MACE-MPA-0+D3(BJ) (machine-learned potential) run on AgBGeSe4 in I-4 finished: bulk elastic modulus = 46 GPa
DFT (PBEsol) run on SrTeWO6 in P3 finished: bulk elastic modulus = 60 GPa
DFT (PBEsol) run on U₂AsN₂ in No. 164 finished: bulk elastic modulus = 148 GPa
Stillinger-Weber (force field) run on Cd₃ZnSSe₃ in No. 156 finished: bulk elastic modulus = 62 GPa
PET-OMAD-S (machine-learned potential) run on Sn₃Ge₆C in No. 160 finished: bulk elastic modulus = 56 GPa
HSE06 hybrid DFT run on VCu₃ in No. 225 finished: bulk elastic modulus = 158 GPa
PET-OMat-S (machine-learned potential) run on SnPd in No. 62 finished: bulk elastic modulus = 93 GPa
r2SCAN meta-GGA run on full-Heusler MnCo₂Si finished: bulk elastic modulus = 236 GPa